Simulation summary

intermetallic Eu₆ZnIn in P6̄m2 by r2SCAN (remark: doubtful: it includes the strain energy of another functional's geometry) -> formation energy from the elements -0.2 eV per atom
Ge₃N₈Si₃ in R3 by BLYP (remark: doubtful: it includes the strain energy of another functional's geometry) -> formation energy from the elements -0.3 eV per atom
SeSn₂Te in P4mm by rev-vdW-DF2 -> formation energy from the elements 0.1 eV per atom
GeSi in Pm by r2SCAN (remark: doubtful: it includes the strain energy of another functional's geometry) -> formation energy from the elements 0.0 eV per atom
calcium iron hydride (CaFeH₃) in Pm3̄m by PBE -> formation energy from the elements -0.4 eV per atom
As₂Ga₃Sb in P3m1 by r2SCAN -> formation energy from the elements -0.4 eV per atom
Br₄ClLi₅ in I4/mmm by PBE -> formation energy from the elements -1.7 eV per atom
indium germanide (InGe) in I4̄m2 by MACE-MPA-0 (machine-learned potential) -> formation energy from the elements 0.2 eV per atom
NbSe₃Sn₂Te₃ in P3m1 by PBE+D3(BJ) -> formation energy from the elements -0.3 eV per atom
scheelite LuO₄V by PW91 -> formation energy from the elements -3.1 eV per atom
tin silicide (SnSi₂) in I4/mmm by PBEsol -> formation energy from the elements 0.3 eV per atom
thallium gold oxide (TlAu₇O₄) in C2/m by SevenNet-l3i5 (machine-learned potential) -> formation energy from the elements -0.1 eV per atom